DFT results

With r2SCAN+rVV10, we obtain for the etch step *MoOF2 + *F → MoOF3(g) (the Mo is an adatom, and takes F from the terrace) on Mo(110) with 8.0 F per nm² on its terrace (1.12 nm² cell) (remark: a structure isn't fully relaxed) a zero-point energy (ZPE) contribution to the barrier height, relative to the path's starting point of -0.02 eV.

With r2SCAN+rVV10, we obtain for the ligand transfer Cl* + H(Me2amd) → Me2amd* + HCl (Me2amd = N,N'-dimethylacetamidinate), which hands Me2amd to a top Cu atom (originally bonded to 4 Cl) on CuCl₂ (001) (cell area 1.67 nm²) (remark: a lower magnetic state may exist; its electronic state is in doubt; the saddle may be that of another motion) a zero-point vibrational energy correction to the barrier from the adsorbed state of -0.14 eV and a difference in zero-point vibrational energy between the transition state and the separated reactants of -0.16 eV.